DFT results

With scalar-relativistic CCSD(T), we obtain for a free pair of neutral oxygen and lead atoms (lowest electronic state found, relative to the separate atoms) (remark: not checked against measurements; lacks spin-orbit coupling, which matters here) a V(r = 1.5 Å) of 0.768 eV, a V(r = 1.6 Å) of -2.302 eV and a V(r = 1.8 Å) of -4.818 eV.

Calculations on a free pair of neutral technetium and thallium atoms (lowest electronic state found, relative to the separate atoms) with scalar-relativistic r2SCAN (remark: not checked against measurements; r2SCAN's free Tc atom has a configuration that isn't the lowest in CCSD(T); lacks spin-orbit coupling, which matters here) yield a V(r = 1.8 Å) of 9.404 eV, a V(r = 2 Å) of 2.627 eV, a V(r = 2.2 Å) of -0.210 eV and a V(r = 2.4 Å) of -1.217 eV.